r2SCAN meta-GGA gives BiHfZr (I4mm, no. 107) a cell volume per atom of 23.2 Å³ per atom.
PET-OMat-S (machine-learned potential) predicts that Pd2RhV2 (I4/mmm, no. 139) has a cell volume per atom of 14.2 Å³ per atom.
PET-OMat-S (machine-learned potential) predicts that CoNb3RhV3 (R3, no. 146) has a cell volume per atom of 15.0 Å³ per atom.
GGA-PBEsol predicts that rubidium hydrogen sulfide (R3m, no. 160) has a cell volume per atom of 25.5 Å³ per atom.